[r2SCAN+rVV10] Mg2TeSe in R3m: volume = 29.5 Å³/atom
[hybrid DFT (HSE06)] Ca23Ge4VO32 in Cmmm: volume = 13.7 Å³/atom